First-principles data

C$_{10}$H$_8$N$_2$ in P2$_1$/c, monoclinic (+3% strain applied along the [001] axis) was studied in HSE06+BSE, where its binding energy of the lowest zero-momentum exciton equals 1.394 eV, its lowest bright exciton energy equals 2.827 eV and its BSE refractive index at 589 nm equals 1.918.
Within HSE06+BSE, CH$_7$N$_7$O$_4$ in Pc, monoclinic is found to have a binding energy of the lowest zero-momentum exciton of 3.170 eV.
C3H9ClSi in P21/m (at 2 GPa) was studied in HSE06+BSE, where its binding energy of the lowest zero-momentum exciton equals 1.548 eV, its lowest bright exciton energy equals 6.737 eV and its BSE refractive index at 589 nm equals 1.730.
Within HSE06+BSE, C16H11IO in P1 is found to have a binding energy of the lowest zero-momentum exciton of 1.893 eV and a lowest bright exciton energy of 2.279 eV.
C$_4$H$_{10}$S in P1, triclinic was studied in HSE06+BSE, where its binding energy of the lowest zero-momentum exciton equals 2.121 eV, its lowest bright exciton energy equals 4.327 eV and its BSE refractive index at 589 nm equals 1.748.
Within HSE06+BSE, TeSeO$_4$ in Ima2, orthorhombic is found to have a binding energy of the lowest zero-momentum exciton of 0.588 eV, a lowest bright exciton energy of 3.671 eV and a BSE refractive index at 589 nm of 2.318.
LiTlTiF6 in P312, No. 149 (+3% equibiaxial strain in (0001)) was studied in HSE06+BSE, where its binding energy of the lowest zero-momentum exciton equals 2.293 eV, its lowest bright exciton energy equals 3.627 eV and its BSE refractive index at 589 nm equals 1.762.
Within G0W0+BSE, the thallium gallium fluoride TlGaF$_6$ in R-3, rhombohedral (under biaxial strain of +3% in the (0001) plane) is found to have a binding energy of the lowest zero-momentum exciton of 1.065 eV, a lowest bright exciton energy of 5.943 eV and a BSE refractive index at 589 nm of 1.548.
Within HSE06+BSE, the indium zirconium chloride In$_2$ZrCl$_6$ in P-3m1, trigonal (constrained to the In$_2$TiCl$_6$ lattice) is found to have a binding energy of the lowest zero-momentum exciton of 0.626 eV and a BSE refractive index at 589 nm of 2.434.
Within HSE06+BSE, H$_2$HgF$_4$ in C2/m, monoclinic is found to have a binding energy of the lowest zero-momentum exciton of 1.774 eV, a lowest bright exciton energy of 4.173 eV and a BSE refractive index at 589 nm of 1.646.
Within G0W0+BSE, HP1-SiS$_2$ in P2$_1$/c, monoclinic ([010], [100] shear strain component = +3.6%) is found to have a binding energy of the lowest zero-momentum exciton of 0.689 eV and a BSE refractive index at 589 nm of 2.207.
Within HSE06+BSE, the potassium tungsten oxide K$_4$WO$_5$ in I4, tetragonal (under biaxial strain of +1% in the (110) plane) is found to have a binding energy of the lowest zero-momentum exciton of 1.786 eV, a lowest bright exciton energy of 3.580 eV and a BSE refractive index at 589 nm of 1.828.